DFT results

compound, symmetry, measured, method, result
Bi3Ca2Sr2K3F20, "I4_1/amd, no. 141", -, HSE06, calculated minimum direct band gap 6.05 eV
Sr3Ge2As4, P-1, -, PBEsol, calculated minimum direct band gap 0.68 eV
Ta3Bi2Cs3O12, "C2/m, no. 12", -, r2SCAN+rVV10, calculated minimum direct band gap 3.39 eV
ZnRh4O8, Imm2, -, HSE06, calculated minimum direct band gap 0.92 eV; density 6.58 g/cm^3; ΔE vs. competing phases 97 meV/atom
La2GdHfO5N, Cmc21, -, HSE06, calculated minimum direct band gap 3.56 eV; calculated E_g^SOC 3.56 eV
CaAs2O6, "P-31m, no. 162", -, HSE06, calculated minimum direct band gap 6.01 eV
ZrHfScBa3O8F, "Imma, no. 74", -, HSE06, calculated minimum direct band gap 5.07 eV; density 6.62 g/cm^3; ΔE vs. competing phases 9 meV/atom
Sn2ThS4, "P2/c, no. 13", -, HSE06+D3, calculated minimum direct band gap 1.98 eV; calculated E_g^SOC 1.43 eV; density 5.68 g/cm^3; ΔE vs. competing phases 115 meV/atom
ZnCu2GeTeS3, "Cm, no. 8", -, HSE06, calculated minimum direct band gap 1.17 eV; calculated E_g^SOC 1.15 eV
Ta2BaRb2O7, "I4/mmm, no. 139", -, HSE06, calculated minimum direct band gap 3.94 eV; calculated E_g^SOC 3.58 eV
MnLi2Na6O6, "R-3, no. 148", -, r2SCAN, calculated minimum direct band gap 2.34 eV
BiLiO3, "Pnna, no. 52", BiLiO3 (Pccn): optical gap = 1.8 eV (diffuse reflectance), r2SCAN+U, calculated minimum direct band gap 1.29 eV
Ag14Li3IBr18, "Cm, no. 8", -, HSE06, calculated minimum direct band gap 1.96 eV
Sr5O9As2, "P2_1, no. 4", -, HSEsol, calculated minimum direct band gap 4.21 eV; density 4.59 g/cm^3; ΔE vs. competing phases 53 meV/atom
VK2CsSe4, "Pnma, no. 62", -, HSE06, calculated minimum direct band gap 2.12 eV; calculated E_g^SOC 2.10 eV
W3Hf5O19, "P-1, no. 2", -, HSE06, calculated minimum direct band gap 3.65 eV
LaAs, F-43m, -, r2SCANh, calculated minimum direct band gap 2.12 eV; density 4.52 g/cm^3
Sn3ZrO8, "Pmn2_1, no. 31", -, HSE06, calculated minimum direct band gap 3.15 eV; calculated E_g^SOC 3.15 eV
SrSi, "P2_1/c, no. 14", -, HSE06, calculated minimum direct band gap 0.90 eV; calculated E_g^SOC 0.62 eV
GeSbTe2I, "R-3m, no. 166", -, HSE06, calculated minimum direct band gap 0.94 eV
HfAl2BaO6, "C2/c, no. 15", -, HSE06, calculated minimum direct band gap 6.42 eV
ZrThO4, "P2/c, no. 13", -, HSEsol, calculated minimum direct band gap 6.11 eV; density 8.12 g/cm^3; ΔE vs. competing phases 48 meV/atom
Eu6TeO12, "R-3, no. 148", -, HSE06, calculated minimum direct band gap 3.21 eV
Cu3La3As4, "I-43d, no. 220", -, HSE06, calculated minimum direct band gap 0.90 eV; calculated E_g^SOC 0.83 eV
Cd3C2O6, "R-3c, no. 167", -, HSE06, calculated minimum direct band gap 4.06 eV; calculated E_g^SOC 4.05 eV; density 4.55 g/cm^3; ΔE vs. competing phases 172 meV/atom
MgK4I6, "R-3c, no. 167", -, HSE06, calculated minimum direct band gap 4.59 eV
KAsTe, "R-3m, no. 166", -, HSE06, calculated minimum direct band gap 1.54 eV; calculated E_g^SOC 1.47 eV
IrYO3, "R-3, no. 148", -, HSE06, calculated minimum direct band gap 3.49 eV; density 8.74 g/cm^3
GaAlSbAs, R3m, -, HSE06, calculated minimum direct band gap 0.22 eV; calculated E_g^SOC 0.00 eV
WCa3O6, "R-3, no. 148", -, HSE06, calculated minimum direct band gap 4.91 eV
TiO2, "Fd-3m, no. 227", "TiO2 (anatase, I41/amd): smallest direct gap = 3.5 eV; TiO2 (tetragonal): density = 4.23 g/cm³ (298 K)", HSE06, calculated minimum direct band gap 5.00 eV; density 1.85 g/cm^3; ΔE vs. competing phases 62 meV/atom
CuAlTe2, I-42d, "band gap = 2.06 eV, band gap = 2.06 eV (approximate)", HSE06, calculated minimum direct band gap 2.20 eV; calculated E_g^SOC 1.99 eV